(100)-oriented Cd3Zn2TeSe4 surface (space group Imm2) by DFT-r2SCAN → surface energy 0.31 J/m²
Ni2As (space group Cmc21), (111) surface, no spin by DFT-r2SCAN → surface energy 1.15 J/m²
(010)-oriented Nb2O2(Se2O5)(SeO3)2 surface (space group Pc) by r2SCAN+rVV10 → surface energy 0.75 J/m²
(001)-oriented HfFeAl surface (space group Amm2) by DFT-r2SCAN → surface energy 2.23 J/m²
(10-2)-oriented ordered Sb2Se1.5S1.5 surface (space group P2_1/m) by r2SCAN+rVV10 → surface energy 0.29 J/m²
Ga4Al2O9 (space group C2/m), (100) surface by DFT-r2SCAN → surface energy 0.77 J/m²
(301)-oriented FeB-type TiB surface by DFT-r2SCAN → surface energy 3.27 J/m²
BaAs3 (space group C2/m), (100) surface by r2SCAN+rVV10 → surface energy 0.62 J/m²
CuGeAsSe (space group R3m), (0001) surface by RPBE → surface energy 0.17 J/m²
(211)-oriented NiV9O15 surface (space group P-1) by r2SCAN+rVV10 → surface energy 1.61 J/m²
Sc2Zr3Ge4 (space group P21/c), (001) surface by DFT-PBEsol → surface energy 1.74 J/m²
(110)-oriented Cd2TiO4 surface (space group Fd-3m) by DFT-r2SCAN → surface energy 1.11 J/m²
MgSbS2Cl (space group C2/m), (101) surface by r2SCAN+rVV10 → surface energy 0.35 J/m²
(21-31)-oriented Nb5Ga4 surface (space group P6_3/mcm) by DFT (LDA) → surface energy 2.48 J/m²
(10-11)-oriented ordered Hf0.75Zr0.25N surface (space group P6_3/mmc) by DFT-r2SCAN → surface energy 2.23 J/m²
(01-11)-oriented K3BiAs6Se12 surface (space group P-3) by DFT-r2SCAN → surface energy 0.21 J/m²
(105)-oriented NdAlGe surface (space group I4_1md) by DFT-r2SCAN → surface energy 1.08 J/m²
(11-22)-oriented HfCu2 surface (space group P6/mmm) by DFT-r2SCAN → surface energy 1.91 J/m²
(01-12)-oriented LiTaTeO6 surface (space group R3) by DFT-PBEsol (remark: may be polar) → surface energy 1.28 J/m²
(120)-oriented CsCuS4 surface (space group P2_12_12_1) by r2SCAN+rVV10 (remark: perhaps lowered by a distortion) → surface energy 0.40 J/m²
Ti2Ni3Si (space group P63/mmc), (10-10) surface, no spin by DFT-PBEsol → surface energy 2.60 J/m²
(4-3-11)-oriented La3Pd4 surface (space group R-3) by DFT-PBEsol → surface energy 1.01 J/m²
epsilon-Ag3Sn (space group Pmmn), (001) surface by DFT-PBEsol → surface energy 0.76 J/m²
(310)-oriented antiperovskite Ti3TlC surface by DFT-r2SCAN → surface energy 2.17 J/m²